| compound | symmetry | system | functional | remark | slope of the formation energy with tensile biaxial strain in the (001) plane (charge -1, Fermi level at the valence band top) [meV/%] | slope of the formation energy with tensile strain under uniaxial stress along [100] (charge -1, Fermi level at the valence band top) [meV/%] |
|---|---|---|---|---|---|---|
| ZnGaInO4 | P2/m | vacancy on the indium sublattice paired with substitutional silicon on the gallium site (V_In–Si_Ga), no cation disorder, lowest-energy defect geometry at each charge | hybrid DFT (HSE06) | the supercell may bias an open shell's anisotropy; not checked against measurements | 120 | 40 |